{"compound": "borophosphosilicate glass with three B and two P to 14 Si (modelled as Si28B6P4O75)", "system": "reaction Si-O + HF → Si-F + H-O of one molecule with one Si-O bond, at one 1.63 Å bond picked for a low transition state, with the attacked Si bonded to 4 O, and the leaving O to 2 Si at an angle of 126° to the bond", "method": "transition-state theory on r2SCAN+rVV10", "remark": "not checked against measurements; the glass is a bond-switching model; the highest of 2 saddles; no tunnelling or back reaction", "log10 of the prefactor in s⁻¹ (including the zero-point term, 900 °C)": 12.5}
{"compound": "organosilicate glass (SiCOH) with CH3/Si = 1/3 (Si30C10O55H30 model)", "system": "reaction Si-CH3 + H2O → Si-OH + CH4 of one molecule with one Si-CH3 bond, scission of one 1.83 Å bond chosen for its low-energy product, with 3 O and 1 C around the attacked silicon and 3 H and 1 Si around the leaving carbon, whose other bonds lie 109°, 112° and 113° from it", "method": "transition-state theory on r2SCAN+rVV10", "remark": "not checked against measurements; the glass is a bond-switching model; no tunnelling or back reaction", "log10 of the prefactor in s⁻¹ (including the zero-point term, 25 °C)": 14.8, "log10 of the rate constant in s⁻¹ (once the molecule is beside the bond, 400 °C)": 1.9, "log10 of the rate per bond in s⁻¹ (in equilibrium with the gas at 1 bar, 400 °C)": -5.9, "log10 of the prefactor in s⁻¹ (including the zero-point term, 400 °C)": 13.5, "log10 of the rate constant in s⁻¹ (once the molecule is beside the bond, 900 °C)": 6.5, "log10 of the rate per bond in s⁻¹ (in equilibrium with the gas at 1 bar, 900 °C)": -1.2}
{"compound": "organosilicate glass (SiCOH) with CH3/Si = 2/3 (Si27C18O45H54 model)", "system": "reaction Si-CH3 + HF → Si-F + CH4 of one molecule with one Si-CH3 bond, scissile bond of 1.83 Å chosen to give a low-energy transition structure, attacked Si center bearing 3 O and 1 C, departing C bearing 3 H and 1 Si, angled 110°, 111° and 113° from that bond", "method": "transition-state theory on r2SCAN+rVV10", "remark": "not checked against measurements; the glass is a bond-switching model; no tunnelling or back reaction", "log10 of the prefactor in s⁻¹ (including the zero-point term, 25 °C)": 13.8, "log10 of the rate constant in s⁻¹ (once the molecule is beside the bond, 400 °C)": 0.0, "log10 of the rate per bond in s⁻¹ (in equilibrium with the gas at 1 bar, 400 °C)": -3.6, "log10 of the prefactor in s⁻¹ (including the zero-point term, 400 °C)": 12.8, "log10 of the rate constant in s⁻¹ (once the molecule is beside the bond, 900 °C)": 5.2, "log10 of the rate per bond in s⁻¹ (in equilibrium with the gas at 1 bar, 900 °C)": 0.4}
{"compound": "hybrid organosilica glass (SiCOH) with CH2 substituted for one in four bridging oxygens (simulation cell Si32C16O48H32)", "system": "reaction Si-C + NH3 → Si-NH2 + H-C of one molecule with one Si-C bond, representative scissile bond of 1.85 Å, attacked Si center bearing 2 O and 2 C, departing C bearing 2 H and 2 Si, angled 110°, 110° and 111° from that bond", "method": "transition-state theory on r2SCAN+rVV10", "remark": "not checked against measurements; the glass is a bond-switching model; no tunnelling or back reaction", "log10 of the prefactor in s⁻¹ (including the zero-point term, 900 °C)": 10.6}
{"compound": "amorphous SiCN:H with a hydrogen content of 39 at.% (simulation cell Si36N22C28H54)", "system": "reaction Si-CH3 + HBr → Si-Br + CH4 of one molecule with one Si-CH3 bond, representative scissile bond of 1.86 Å, attacked Si center bearing 2 N and 2 C, departing C bearing 3 H and 1 Si, angled 110°, 111° and 112° from that bond", "method": "transition-state theory on r2SCAN+rVV10", "remark": "not checked against measurements; the glass is a bond-switching model; no tunnelling or back reaction", "log10 of the prefactor in s⁻¹ (including the zero-point term, 25 °C)": 12.4, "log10 of the rate constant in s⁻¹ (once the molecule is beside the bond, 400 °C)": 3.2, "log10 of the rate per bond in s⁻¹ (in equilibrium with the gas at 1 bar, 400 °C)": -2.2, "log10 of the prefactor in s⁻¹ (including the zero-point term, 400 °C)": 13.1, "log10 of the rate constant in s⁻¹ (once the molecule is beside the bond, 900 °C)": 7.6, "log10 of the rate per bond in s⁻¹ (in equilibrium with the gas at 1 bar, 900 °C)": 1.6}
{"compound": "Si28B24N54C8H10 model of amorphous SiBCN with 8 at.% hydrogen", "system": "reaction B-N + HF → B-F + H-N of one molecule with one B-N bond, at one representative 1.51 Å bond, attacked B coordinated to 2 N and 1 C, leaving N coordinated to 1 B and 2 Si at 124° and 140° to that bond", "method": "transition-state theory on r2SCAN+rVV10", "remark": "not checked against measurements; the glass is a bond-switching model; the attacked bond doesn't fully break; no tunnelling or back reaction", "log10 of the prefactor in s⁻¹ (including the zero-point term, 25 °C)": 14.6, "log10 of the prefactor in s⁻¹ (including the zero-point term, 400 °C)": 13.7, "log10 of the prefactor in s⁻¹ (including the zero-point term, 900 °C)": 13.5}
{"compound": "amorphous As2Se3", "system": "reaction As-Se + H2O → As-OH + H-Se of one molecule with one As-Se bond, at one 2.5 Å bond picked as typical, with the attacked As bonded to 3 Se, and the leaving Se to 2 As at an angle of 88° to the bond", "method": "transition-state theory on r2SCAN+rVV10", "remark": "not checked against measurements; a learned potential made the glass; the attacked bond doesn't fully break; no tunnelling or back reaction", "log10 of the prefactor in s⁻¹ (including the zero-point term, 900 °C)": 12.9}
{"compound": "a-SiN:H with 20 at.% H (Si44N62H26 model)", "system": "reaction Si-N + HF → Si-F + H-N of one molecule with one Si-N bond, at one representative 1.76 Å Si–N bond, attacked Si coordinated by 4 N, leaving N by 1 H and 2 Si at 103° and 121° to that bond", "method": "transition-state theory on r2SCAN+rVV10", "remark": "not checked against measurements; the glass is a bond-switching model; the attacked bond doesn't fully break; no tunnelling or back reaction", "log10 of the prefactor in s⁻¹ (including the zero-point term, 25 °C)": 12.8, "log10 of the rate constant in s⁻¹ (once the molecule is beside the bond, 400 °C)": 6.7, "log10 of the rate per bond in s⁻¹ (in equilibrium with the gas at 1 bar, 400 °C)": 0.2, "log10 of the prefactor in s⁻¹ (including the zero-point term, 400 °C)": 12.6, "log10 of the rate constant in s⁻¹ (once the molecule is beside the bond, 900 °C)": 9.2, "log10 of the rate per bond in s⁻¹ (in equilibrium with the gas at 1 bar, 900 °C)": 2.3}
{"compound": "hydrogenated amorphous silicon carbide (SiC:H) with 42% H (modelled as Si40C44H60)", "system": "reaction Si-H + NH3 → Si-NH2 + H2 of one molecule with one Si-H bond, at one 1.48 Å bond picked as typical, with the attacked Si bonded to 1 H, 1 C and 2 Si, and the leaving H to 1 Si", "method": "transition-state theory on r2SCAN+rVV10", "remark": "not checked against measurements; the glass is a bond-switching model; a higher saddle may lie on the way; no tunnelling or back reaction", "log10 of the prefactor in s⁻¹ (including the zero-point term, 900 °C)": 11.6}
{"compound": "a-SiO_x with x = 1.5 (simulation cell: Si44O66)", "system": "reaction Si-Si + H2O → Si-OH + H-Si of one molecule with one Si-Si bond, for a typical Si–Si bond of 2.33 Å, with 3 O and 1 Si neighbors on the attacked atom and 1 O and 3 Si on the leaving atom, whose other bonds make angles of 104°, 108° and 114° with this bond", "method": "transition-state theory on r2SCAN+rVV10", "remark": "not checked against measurements; the glass is a bond-switching model; other bonds change too; the highest of 2 saddles; no tunnelling or back reaction", "log10 of the prefactor in s⁻¹ (including the zero-point term, 25 °C)": 14.5, "log10 of the rate constant in s⁻¹ (once the molecule is beside the bond, 400 °C)": -4.8, "log10 of the rate per bond in s⁻¹ (in equilibrium with the gas at 1 bar, 400 °C)": -9.3, "log10 of the prefactor in s⁻¹ (including the zero-point term, 400 °C)": 13.3, "log10 of the rate constant in s⁻¹ (once the molecule is beside the bond, 900 °C)": 2.6, "log10 of the rate per bond in s⁻¹ (in equilibrium with the gas at 1 bar, 900 °C)": -3.0}
{"compound": "Si40O40N18C10H14 model of amorphous SiOCN with 11 at.% hydrogen", "system": "reaction Si-O + H2O → Si-OH + H-O of one molecule with one Si-O bond, for one 1.68 Å Si–O bond selected for low transition-state energy, attacked Si coordinated by 2 O and 2 C, leaving O by 2 Si, Si–O–Si angle 133°", "method": "transition-state theory on r2SCAN+rVV10", "remark": "not checked against measurements; the glass is a bond-switching model; the attacked bond doesn't fully break; no tunnelling or back reaction", "log10 of the prefactor in s⁻¹ (including the zero-point term, 25 °C)": 14.3, "log10 of the rate constant in s⁻¹ (once the molecule is beside the bond, 400 °C)": 8.6, "log10 of the rate per bond in s⁻¹ (in equilibrium with the gas at 1 bar, 400 °C)": 1.9, "log10 of the prefactor in s⁻¹ (including the zero-point term, 400 °C)": 13.5, "log10 of the rate constant in s⁻¹ (once the molecule is beside the bond, 900 °C)": 10.4, "log10 of the rate per bond in s⁻¹ (in equilibrium with the gas at 1 bar, 900 °C)": 3.2}
{"compound": "silicon-rich hydrogenated amorphous silicon nitride (SiN:H) with 13% H (modelled as Si52N56H16)", "system": "reaction Si-N + NH3 → Si-NH2 + H-N of one molecule with one Si-N bond, at one 1.75 Å bond picked as typical, with the attacked Si bonded to 4 N, and the leaving N to 3 Si at angles of 118° and 127° to the bond", "method": "transition-state theory on r2SCAN+rVV10", "remark": "not checked against measurements; the glass is a bond-switching model; the attacked bond doesn't fully break; a higher saddle may lie on the way; no tunnelling or back reaction", "log10 of the prefactor in s⁻¹ (including the zero-point term, 900 °C)": 11.6}
{"compound": "Si36F8O68 model of FSG (SiOF) containing 7 atom % F", "system": "reaction Si-F + HBr → Si-Br + HF of one molecule with one Si-F bond, scissile bond 1.58 Å, one site picked for low product energy, Si reaction center bound to 1 F and 3 O, departing F bound to 1 Si", "method": "transition-state theory on r2SCAN+rVV10", "remark": "not checked against measurements; the glass is a bond-switching model; no tunnelling or back reaction", "log10 of the prefactor in s⁻¹ (including the zero-point term, 900 °C)": 11.7}
{"compound": "TiO2 (amorphous)", "system": "reaction Ti-O + H2 → Ti-H + H-O of one molecule with one Ti-O bond, for one representative 1.92 Å Ti–O bond, attacked Ti coordinated by 6 O, leaving O by 3 Ti, at 97° and 155° to the breaking bond", "method": "transition-state theory on r2SCAN+rVV10", "remark": "not checked against measurements; a learned potential made the glass; other bonds change too; reducing the cations instead may be far more favourable; the attacked bond doesn't fully break; no tunnelling or back reaction", "log10 of the prefactor in s⁻¹ (including the zero-point term, 25 °C)": 12.3, "log10 of the prefactor in s⁻¹ (including the zero-point term, 400 °C)": 12.6, "log10 of the prefactor in s⁻¹ (including the zero-point term, 900 °C)": 12.6}
{"compound": "Zr2Al2O7 (amorphous)", "system": "reaction Al-O + NH3 → Al-NH2 + H-O of one molecule with one Al-O bond, one bond selected for low product energy, r = 1.79 Å, CN(attacked Al) = 4 O, CN(leaving O) = 2 Al + 1 Zr, angles to the bond at the leaving atom 112° and 135°", "method": "transition-state theory on r2SCAN+rVV10", "remark": "not checked against measurements; a learned potential made the glass; other bonds change too; includes the molecule's move from another atom, where it may react more easily; rough, as the saddle's unstable mode wasn't resolved; the attacked bond doesn't fully break; no tunnelling or back reaction", "log10 of the prefactor in s⁻¹ (including the zero-point term, 25 °C)": 15.2, "log10 of the prefactor in s⁻¹ (including the zero-point term, 400 °C)": 14.2, "log10 of the prefactor in s⁻¹ (including the zero-point term, 900 °C)": 14.0}
{"compound": "methyl-terminated OSG (SiCOH) with Me/Si = 1.0 (Si22C22O33H66 cell)", "system": "reaction Si-O + HF → Si-F + H-O of one molecule with one Si-O bond, attack at the Si of one SiO3C1 unit, 1.63 Å bond taken as typical, leaving O shared by 2 Si with a bridging angle of 148°", "method": "transition-state theory on r2SCAN+rVV10", "remark": "not checked against measurements; the glass is a bond-switching model; a higher saddle may lie on the way; no tunnelling or back reaction", "log10 of the prefactor in s⁻¹ (including the zero-point term, 25 °C)": 12.9, "log10 of the rate constant in s⁻¹ (once the molecule is beside the bond, 400 °C)": 2.8, "log10 of the rate per bond in s⁻¹ (in equilibrium with the gas at 1 bar, 400 °C)": -1.3, "log10 of the prefactor in s⁻¹ (including the zero-point term, 400 °C)": 12.4, "log10 of the rate constant in s⁻¹ (once the molecule is beside the bond, 900 °C)": 6.8, "log10 of the rate per bond in s⁻¹ (in equilibrium with the gas at 1 bar, 900 °C)": 1.6}